Computed values

Compound & Space group & Case & Theory & Remark & Result \\
\hline
Si-O bond cleavage of Si(OH)$_3$-OH by aqueous OH⁻ & - & explicit solvation by 2 further H2O, 1 mol dm⁻³ etchant, by an associative mechanism & LC-ωPBE-D3(BJ)/SMD//B3LYP-D4 & this method missed its lab check; the change with temperature is unreliable & common logarithm of the transition-state theory (TST) rate per bond per second in 1 molar etchant at 80 °C 5.8 \\
zinc-blende ZnS & F-43m & C on S's site & r2SCAN with HSE06 band edges & - & zero-phonon energy for hole capture at a centre of charge -2 2.01 eV; relaxation energy E$_{rel}$ (hole capture, initial charge -2) 0.41 eV; mean phonon energy of the q → q + 1 hole-capture transition with q = -2 34 meV; lower bound on the electron–phonon coupling strength (Huang–Rhys S) for hole capture at defect charge -2 12.0; classical NMP hole-capture barrier (initial charge state -2) 1.56 eV; luminescence band width at 300 K for capture of a hole by the defect with charge -2 0.37 eV \\